At the ωB97M-V//r²SCAN+rVV10 level, tricarbonyl(trimethylenemethane)ruthenium adsorbed on a full inhibitor layer of benzotriazole (bound by benzotriazole + OH* → C6H4N3* + H2O; 2.1 per nm²) on amorphous SiO2 with 4.1 OH per nm² (1.45 nm² cell) (remark: not checked against measurements; one patch of a glass that a learned potential made; the slab has a lower form) shows a molecular E<sub>ads</sub>, negative for exothermic adsorption of -0.87 eV. At the HSE06-D3(BJ)//r²SCAN+rVV10 level, H2 adsorbed on a full inhibitor layer of ethanol (bound by EtOH + OH* → C2H5O* + H2O; 5.4 per nm²) on amorphous Al<sub>2</sub>O<sub>3</sub> surface bearing 7.2 OH groups per nm² (1.11 nm² surface unit cell) (remark: r2SCAN+rVV10 missed its lab check on layers' densities and losses; one patch of a glass that a learned potential made; the reference surface relaxed to a lower form; the slab has a lower form) shows a molecular E<sub>ads</sub>, negative for exothermic adsorption of -0.08 eV. At the rev-vdW-DF2//r²SCAN+rVV10 level, MoO2Br2 adsorbed on a-Si<sub>3</sub>N<sub>4</sub> slab terminated by NH<sub>2</sub> (4.3 nm⁻²) and NH (4.3 nm⁻²) (1.16 nm² surface unit cell) (remark: not checked against measurements; one patch of a glass that a learned potential made; the slab has a lower form) shows a molecular E<sub>ads</sub>, negative for exothermic adsorption of -1.35 eV. At the rev-vdW-DF2//r²SCAN+rVV10 level, MoCl5 adsorbed on a full inhibitor layer of pentanenitrile (bound by BuCN → C5H8N* + ½ H2; 2.7 per nm²) on clean tungsten (110) surface (1.48 nm² surface unit cell) (remark: not checked against measurements) shows a molecular E<sub>ads</sub>, negative for exothermic adsorption of -1.54 eV. At the optB88-vdW//r²SCAN+rVV10 level, H2O adsorbed on a full inhibitor layer of ethanethiol (bound by EtSH → C2H5S* + ½ H2; 6.3 per nm²) on bare Ru(0001) (1.57 nm² cell) (remark: r2SCAN+rVV10 missed its lab check on layers' densities and losses) shows a molecular E<sub>ads</sub>, negative for exothermic adsorption of -0.06 eV.